| Crystal | Space group | System | Method | Remark | Result |
|---|---|---|---|---|---|
| Pd in place of one Al atom 2.4 Å below the Al(111) surface | - | - | BEEF-vdW on rescaled rev-vdW-DF2 geometries | the same calculation in rev-vdW-DF2 missed its lab check on pure metals | substitution energy of Pd for Al relative to bulk Pd and bulk Al -1.37 eV; energy of segregation from the corresponding site 4.7 Å deep to this site (negative if favorable) 0.03 eV |
| pristine Cu(111) | - | C atom (bonded to 2 H, N and C; one of 2 alike) of intact adsorbed SiH3(NEt2), adsorbate coverage of 1.14 per nm² | r2SCAN on r2SCAN+rVV10 geometries | - | ground-state QTAIM charge of C 0.32 e; Bader charge on C in the core-hole state, including the charge of the hole -0.76 e; Bader electron gain ΔN of the adsorbate in response to core ionization (overestimates the transferred charge) 0.52; spread of initial-state C 1s binding-energy shifts over like sites (maximum minus minimum) 0.06 eV |
| gas-phase abstraction ScCp2Cl + SiH3 → ScCp2 + SiH3Cl | - | - | transition-state theory with Eckart tunneling on PBE0-D3(BJ)//ωB97X-D3(BJ) | not checked against measurements; overstated, as the saddle lies below the reactants | log₁₀ of the second-order rate constant (cm³ molecule⁻¹ s⁻¹) in the infinite-pressure limit at 100 °C -13.7; log₁₀ of the second-order rate constant (cm³ molecule⁻¹ s⁻¹) in the infinite-pressure limit at 200 °C -12.9; log₁₀ of the second-order rate constant (cm³ molecule⁻¹ s⁻¹) in the infinite-pressure limit at 300 °C -12.5; log₁₀ of the second-order rate constant (cm³ molecule⁻¹ s⁻¹) in the infinite-pressure limit at 400 °C -12.6 |
| fluorine-terminated m-HfO$_{2}$($\bar{1}$11) with a F surface density of 18.3 nm⁻² | - | reaction Hf(NMe2)2* + F* + HNMe2(g) → Hf(NMe2)3* + HF(g) at a top Hf atom (originally bonded to 6 F; already out on the surface, 6.3 Å from its lattice site), reconstructed surface, 1.31 nm² cell | rev-vdW-DF2//r2SCAN+rVV10 | not checked against measurements; includes a rearrangement of the surface; the last uptake includes an O atom's return to its site; the surface has many rebuilt forms, and lower ones may exist; the surface is metastable, as it has a lower form | reaction energy of the ligand's uptake 1.16 eV |
| V_Ga near the SiO$_{2}$/GaN interface on the polar faces of GaN | - | GaN side of interface 1, the Ga-face (0001) of GaN facing SiO$_{2}$, 5.9 Å in, 4 N neighbours | HISS | one site in one model; not converged with the cell's size; an unsure charge correction; the same calculation in HSE06 missed its lab check | energy of the -1/-2 transition level relative to the valence-band edge of GaN 2.11 eV; energy of the -2/-3 transition level relative to the valence-band edge of GaN 2.54 eV |
| aqueous Ti-O scission with Cl⁻ as the etching species (Ti(OH)$_{3}$-OTi(OH)$_{3}$ cluster for TiO$_{2}$) | - | plus 3 explicit H2O, etchant conc. 1 M, route beginning with attachment of the incoming group to the metal | LC-ωPBE-D3(BJ)/SMD//B3LYP-D4 | this method missed its lab check; the change with temperature is unreliable; the metal has fewer neighbors than in many solids, so may react far more easily than its film; the metal may hold too few waters; ωB97M-V's barriers on metals are below measured ones; forms with a further bridge, which can be much lower, were left out | log10 of the Eyring rate constant per bond (s⁻¹) at 80 °C and 1 M etchant 4.2 |
| TaN | P$\bar{6}$2m, hexagonal | silver dopant on a nitrogen site | optB86b-vdW on r2SCAN geometries | not checked against measurements; may not be converged with the cell's size | solution energy of Ag relative to bulk Ag and N$_{2}$ 10.18 eV |
| substrate-free ultrathin HfO$_{2}$ film (polar orthorhombic Pmn21 parent phase, (100) orientation, 8 cation layers) | - | H$_{2}$O adsorbed on both surfaces at 2 per 39 Å² each, indexed to lattice parameters 3.4, 5.1 and 3.8 Å | one-shot HSE06 on r2SCAN+rVV10 orbitals and geometries | the same calculation in r2SCAN+rVV10 missed its lab check | E$_{surf}$ (mean of both faces, relative to the crystal and free H2O at 0 K) 0.27 J/m^2; energy of adsorption on the initially bare film, per H$_{2}$O (negative when energetically favoured) -1.877 eV |
| diamond cubic Si | Fd$\bar{3}$m, cubic | substitutional gold atom neighboring a lithium interstitial, lowest-energy configuration for each charge state | DFT-r2SCAN | - | minimum eigenvalue of the elastic dipole tensor P(q = -1), electron chemical potential at the VBM (positive for a defect that expands the host) -0.3 eV; median eigenvalue of P$_{ij}$ for q = -1 and E$_{F}$ = E$_{v}$ (positive = lattice expansion) 7.3 eV; largest principal value of the elastic dipole tensor in charge state -1 with the Fermi level at the VBM (positive for lattice expansion) 8.6 eV |
| β-Si$_{3}$N$_{4}$(0001) surface terminated with 6.0 NH$_{2}$ and 6.0 NH per nm² | - | band of the rock of CH2 bonded to C and Ru (mixed with the rock of CH3 bonded to C; twist of CH2 bonded to C and Ru; one mode per cell) at the reacting site after the step Ru(dmbd)(CO)3 → Ru(dmbd)(CO)2* + CO (dmbd = 2,3-dimethylbutadiene), cell covering 1.5 square nanometres | r2SCAN+rVV10 | such values missed their lab check in r2SCAN+rVV10; the product may have lower forms | ν̃_harm 1201 cm-1 |
| hydroxylated wurtzite ZnO(10-10), with 3.0 terminal OH, 3.0 bridging OH and 3.0 H2O per nm² | - | N atom (in C8H25HfN4; bonded to H, 2 C and Hf; donating an H bond to O) of reacted Hf(NMe2)4 (turned into C8H25HfN4 (with H from the slab, on O)), coverage 0.75 per nm² | PBEsol ΔSCF on r2SCAN+rVV10 geometries | its lab check passed, but had no case like this; other products may be lower | N 1s BE (vs. E$_{vac}$ of the adsorbate-free surface, one-point calibration to experiment) 404.08 eV |
| MFM capacitor at V = 0 (film: Pca21 Hf$_{0.5}$Zr$_{0.5}$O$_{2}$ (001), both electrodes: W (110)) | - | 8-cation-plane ordered-alloy film, bcc W electrodes strained to the film's in-plane lattice, abrupt monodomain model, P referenced to cubic fluorite, top electrode's interfacial plane replaced by Ru, polarization directed away from the top interface | RPBE on r2SCAN+rVV10 geometries | not checked against measurements | E$_{⊥}$ in the film (normal to the film plane, negative if opposing P) 0.5 MV/cm |